Simulation summary

According to PBE0-D3(BJ)/SMD//B3LYP-D4, the wet-etch reaction in which aqueous OH⁻ breaks the Si-Si bond of silicon modeled as a SiH₂F-SiH₃ cluster (3 additional explicit water molecules, 1 M etchant, associative mechanism) (remark: this method missed its lab check; rough, as its top isn't a saddle) has an overall free-energy barrier ΔG‡ (25 °C, largest climb from the reactants or any earlier minimum) of 32.5 kJ/mol and a log₁₀(k_TST/s⁻¹) per bond (25 °C, [etchant] = 1 M) of 7.1.
According to ωB97M-V/C-PCM//B3LYP-D4, Si-Si oxidation by ClO⁻(aq) at Si(OH)₂-Si (edge of H-passivated Si10 cage, Si(100) cluster model) (3 extra explicit H2O, [etchant] = 1 M, multistep oxidation, not the lowest path found) (remark: this method missed its lab check; only the oxidant's O transfer was searched, and its Cl transfer may be much faster) has an overall free-energy barrier ΔG‡ (25 °C, largest climb from the reactants or any earlier minimum) of 42.3 kJ/mol.
According to ωB97M-V/C-PCM//B3LYP-D4, the aqueous cleavage of the Al-N bond of AlCl2(H2O)-NH2 (a cluster model of AlN) by HF (3 further explicit waters, etchant at 1 mol/L, a path on which the metal first binds the new group) (remark: this method missed its lab check; the metal has fewer neighbors than in many solids, so may react far more easily than its film; the metal may hold too few waters; ωB97M-V's barriers on metals are below measured ones) has an overall free-energy barrier ΔG‡ (25 °C, largest climb from the reactants or any earlier minimum) of 61.4 kJ/mol and a log₁₀(k_TST/s⁻¹) per bond (25 °C, [etchant] = 1 M) of 2.0.
According to PBE0-D3(BJ)/SMD//B3LYP-D4, the aqueous cleavage of the Si-O bond of Si(CH3)2-O in the ring Si(CH3)2O(SiH2O)3 (a cluster model of a low-k organosilicate) by water (helped by H3PO4) (direct reaction in 1 M etchant without forming an adduct, 3 extra explicit solvent waters) (remark: this method missed its lab check) has an overall free-energy barrier ΔG‡ (25 °C, largest climb from the reactants or any earlier minimum) of 104.3 kJ/mol and a log₁₀(k_TST/s⁻¹) per bond (25 °C, [etchant] = 1 M) of -5.5.
At the PBE0-D3(BJ)/SMD//B3LYP-D4 level, the aqueous-phase hydrolysis of the Ti-O linkage by H₃O⁺ in the Ti(OH)₃-OTi(OH)₃ cluster representing TiO₂ (no extra explicit H2O, [etchant] = 1 M, hydrolytic pathway) (remark: this method missed its lab check; the metal has fewer neighbors than in many solids, so may react far more easily than its film; the metal may hold too few waters; with so few waters the barrier may be far off; ωB97M-V's barriers on metals are below measured ones; forms with a further bridge, which can be much lower, were left out) shows an overall free-energy barrier ΔG‡ (25 °C, largest climb from the reactants or any earlier minimum) of 50.1 kJ/mol and a log₁₀(k_TST/s⁻¹) per bond (25 °C, [etchant] = 1 M) of 4.0.
At the DLPNO-CCSD(T)/CBS//B3LYP-D4 plus ωB97M-V/SMD solvation level, the aqueous cleavage of the Si-O bond of Si(OH)F2-OH by two HF (associative route in 1 M pre-associated etchant with 3 extra explicit solvent waters) (remark: this method missed its lab check) shows an overall free-energy barrier ΔG‡ (25 °C, largest climb from the reactants or any earlier minimum) of 49.9 kJ/mol and a log10 of the pseudo-first-order Eyring rate constant per bond in s⁻¹ at 25 °C and 1 mol/L preassociated etchant of 4.0.
According to LC-ωPBE-D3(BJ)/SMD//B3LYP-D4, HF₂⁻ attack on cluster-modeled low-k organosilicate (Si(CH₃)(OH)₂-OSiH₃) in water with Si-O bond rupture (4 additional explicit water molecules, 1 M etchant, associative mechanism) (remark: this method missed its lab check) has an overall free-energy barrier ΔG‡ (25 °C, largest climb from the reactants or any earlier minimum) of 60.1 kJ/mol and a log₁₀(k_TST/s⁻¹) per bond (25 °C, [etchant] = 1 M) of 2.3.
According to PBE0-D3(BJ)/SMD//B3LYP-D4, the aqueous cleavage of the Si-O bond of Si(CH=CH2)(CH3)2-OSiH3 (a cluster model of a silylated oxide or low-k film) by H3PO4 (direct reaction in 1 M etchant without forming an adduct, 3 extra explicit solvent waters) (remark: this method missed its lab check) has an overall free-energy barrier ΔG‡ (25 °C, largest climb from the reactants or any earlier minimum) of 96.9 kJ/mol and a log₁₀(k_TST/s⁻¹) per bond (25 °C, [etchant] = 1 M) of -4.2.
According to ωB97M-V/C-PCM//B3LYP-D4, Al–Sb bond cleavage in AlCl₂(H₂O)-SbH₂ (a cluster model of AlSb) by HBr in aqueous solution (1 M pre-complexed etchant, +3 explicit H2O, direct reaction, no adduct formed) (remark: this method missed its lab check; the metal has fewer neighbors than in many solids, so may react far more easily than its film; the metal may hold too few waters; ωB97M-V's barriers on metals are below measured ones) has an overall free-energy barrier ΔG‡ (25 °C, largest climb from the reactants or any earlier minimum) of 55.0 kJ/mol and a log10 of the pseudo-first-order Eyring rate constant per bond in s⁻¹ at 25 °C and 1 mol/L preassociated etchant of 3.2.
At the r²SCAN-D4/SMD//B3LYP-D4 level, Si–N bond cleavage in water of the SiON model cluster Si(OSiH₃)₂(NH₂)–NHSiH₃ by HF with added HCl (associative route in 1 M pre-associated etchant with 3 extra explicit solvent waters) (remark: this method missed its lab check; probably overstates the barrier, as another protonated group would leave first; another path, with a much lower barrier, may be taken instead; ωB97M-V's Si-N barriers are far below those from measured etch rates) shows an overall free-energy barrier ΔG‡ (25 °C, largest climb from the reactants or any earlier minimum) of 30.4 kJ/mol and a log10 of the pseudo-first-order Eyring rate constant per bond in s⁻¹ at 25 °C and 1 mol/L preassociated etchant of 7.5.
At the PBE0-D3(BJ)/SMD//B3LYP-D4 level, Si-Si oxidation by ClO⁻(aq) at Si(OH)F-Si (edge of H-passivated Si10 cage, Si(100) cluster model) (3 extra explicit H2O, [etchant] = 1 M, multistep oxidation pathway) (remark: this method missed its lab check; rough, as its top isn't a saddle; only the oxidant's O transfer was searched, and its Cl transfer may be much faster) shows an overall free-energy barrier ΔG‡ (25 °C, largest climb from the reactants or any earlier minimum) of 34.7 kJ/mol and a log₁₀(k_TST/s⁻¹) per bond (25 °C, [etchant] = 1 M) of 6.7.
According to ωB97M-V/SMD//B3LYP-D4, hydrolytic Sn–N bond scission by H2O in aqueous solution (oxidised tin nitride surface modelled as a Sn(OH)₃-NHSn(OH)₃ cluster) (3 extra explicit H2O, pure water, hydrolysis reaction) (remark: this method missed its lab check; the metal has fewer neighbors than in many solids, so may react far more easily than its film; the metal may hold too few waters; ωB97M-V's barriers on metals are below measured ones; forms with a further bridge, which can be much lower, were left out) has an overall free-energy barrier ΔG‡ (25 °C, largest climb from the reactants or any earlier minimum) of 69.3 kJ/mol and a log10(k_Eyring/s⁻¹) per bond at 25 °C in pure water of 0.7.
At the r²SCAN-D4/SMD//B3LYP-D4 level, Si–N bond cleavage in Si(NH₂)₂(OH)-NH₂ (a silicon nitride cluster model) by OH⁻ with N(CH₃)₄⁺ in aqueous solution (alternative to the most favorable pathway found, direct with no intermediate adduct, 3 additional explicit H₂O, 1 M preformed etchant complex) (remark: this method missed its lab check; ωB97M-V's Si-N barriers are far below those from measured etch rates) shows an overall free-energy barrier ΔG‡ (25 °C, largest climb from the reactants or any earlier minimum) of 71.7 kJ/mol.
According to ωB97M-V/SMD//B3LYP-D4, the aqueous In(OH)F(H₂O)-OIn(OH)₂(H₂O) + HF₂⁻ reaction (In–O cleavage, In₂O₃ cluster model) (pathway other than the lowest located, new ligand first coordinates at the metal center, 3 additional waters treated explicitly, 1 molar etchant) (remark: this method missed its lab check; the metal has fewer neighbors than in many solids, so may react far more easily than its film; the metal may hold too few waters; ωB97M-V's barriers on metals are below measured ones; forms with a further bridge, which can be much lower, were left out) has an overall free-energy barrier ΔG‡ (25 °C, largest climb from the reactants or any earlier minimum) of 46.5 kJ/mol.
According to PBE0-D3(BJ)/SMD//B3LYP-D4, the aqueous reaction Si(NHSiH₃)₂(OH)-NHSiH₃ + H₃PO₄ + H₃O⁺ (Si–N cleavage, silicon nitride cluster model) (associative route in 1 M pre-associated etchant with 3 extra explicit solvent waters) (remark: this method missed its lab check; ωB97M-V's Si-N barriers are far below those from measured etch rates) has an overall free-energy barrier ΔG‡ (25 °C, largest climb from the reactants or any earlier minimum) of 45.2 kJ/mol and a log10 of the pseudo-first-order Eyring rate constant per bond in s⁻¹ at 25 °C and 1 mol/L preassociated etchant of 4.9.
According to LC-ωPBE-D3(BJ)/SMD//B3LYP-D4, the aqueous cleavage of the Si-O bond of Si(CH3)2-O in the ring Si(CH3)2O(SiH2O)3 (a cluster model of a low-k organosilicate) by OH⁻ (3 further explicit waters, etchant at 1 mol/L, associative path) (remark: this method missed its lab check) has an overall free-energy barrier ΔG‡ (25 °C, largest climb from the reactants or any earlier minimum) of 74.3 kJ/mol and a log₁₀(k_TST/s⁻¹) per bond (25 °C, [etchant] = 1 M) of -0.2.